Computed values

r2SCAN+rVV10 on r2SCAN geometries predicts that cleavage fracture on (310) planes in Si in Fd-3m (cut within an atomic layer, leaving some of its atoms on each side) (remark: not checked against measurements) has a Griffith work of fracture after relaxation in a 1×1 in-plane cell (both fracture surfaces together) of 3.61 J m-2.